Formula & Symmetry & Case & Theory & Remark & DOS within ~0.4 eV of E$_{F}$ [states/eV per atom] \\
\hline
LaZrGe & I4/mmm & - & r2SCAN & - & 1.185 \\
Sc$_{2}$CuSe$_{4}$ & I4$_{1}$/amd & $\mathrm{Br_{Se}}$ defect, substituted fraction x = 1/16 & HSE12s & - & 0.335 \\
ordered Sr$_{0.5}$Ca$_{0.5}$F & R$\bar{3}$m & $\mathrm{O_{F}}$ defect, 6.25% O-doped & r2SCAN & doubtful: the average over energy may be far from the value at the Fermi level itself, and can even change the other way & 0.269 \\
WRhPtNi & I$\bar{4}$m2 & $\mathrm{Zn_{Pt}}$ defect, substituted fraction x = 1/8 & AM05 & - & 0.711 \\